When HN(CH3)2 adsorbed on Al-terminated D023-ZrAl3(110) is calculated with RPBE//rev-vdW-DF2 (remark: the same calculation in rev-vdW-DF2 missed its lab check), the adsorption energy (negative if bound) is -0.62 eV and the formation energy (against CH4(g), NH3(g) and H2(g)) is 1.57 eV.

We ran rev-vdW-DF2 on the transition state for diffusion of H into the Si/Ti-terminated C54-TiSi2(131) surface (axes a < b < c, the most weakly bound atom of an adsorbed layer of 9.5 H atoms/nm² (7 per cell), with the others left on the surface, between its most stable site up to 2.15 Å deep and that 2.15 to 4.3 Å deep) and found that its height of H above the clean surface's top atoms is -3.65 Å, its distance from H to the nearest Si is 1.69 Å, its distance from H to the nearest Ti is 1.74 Å, its distance from H to the nearest other H of the layer is 5.08 Å and its Bader charge of H is -0.69 e.

We ran rev-vdW-DF2 on atomic H adsorbed on Ru(10-15) precovered with 1.8 dmpd per nm² (1.69 nm² cell, dmpd: 2,4-dimethylpentadienyl) and found that its shortest bond from adsorbate H to surface Ru is 1.86 Å.

When gaseous GeMe3(iPr) (name: isopropyltrimethylgermane) is calculated with binary-encounter-Bethe (BEB) theory on G0W0 levels//ωB97X-D3(BJ) (remark: not checked against measurements), the electron-impact ionization rate coefficient (Maxwellian electrons, kT = 2 eV) is 5e-16 m³/s, the electron-impact ionization rate coefficient (Maxwellian electrons, kT = 3 eV) is 4.4e-15 m³/s, the electron-impact ionization rate coefficient (Maxwellian electrons, kT = 5 eV) is 3e-14 m³/s and the electron-impact ionization rate coefficient (Maxwellian electrons, kT = 10 eV) is 1.6e-13 m³/s.